Calculated properties

- a-InGaZnO4 (cooling rate 3 K/ps), O atom (bonded to 1 In and 2 Ga; 3.22 Å from the defect) at an O vacancy (charge 0; the missing O was bonded to 3 In; nearest metals In at 1.9 Å, In at 2.0 Å, In at 2.1 Å, Zn at 2.9 Å and Ga at 3.4 Å): HSE06 on r2SCAN geometries (remark: such values missed their lab check; a learned potential made the glass) ¹⁷O QCC (C_Q) 5.53 MHz
- clean Ir(111) surface, surface Ir atom (bonded to H and 9 Ir; 0.1 Å above the adsorbate-free surface's top heavy atom) beside the adsorbed product of the step Pt(MeCp)Me3 → C9H15Pt* + H* (Pt(MeCp)Me3 dissociates at a C-H bond of the ring's methyl), adsorption density 0.98 nm⁻²: RPBE ΔSCF on r2SCAN+rVV10 geometries (remark: its lab check passed, but had no case like this; the product may have lower forms) Ir 4f7/2 binding energy (referenced to the Fermi level, calibrated to one measured line) 60.58 eV, Ir 4f7/2 binding energy shift relative to the substrate peak -0.23 eV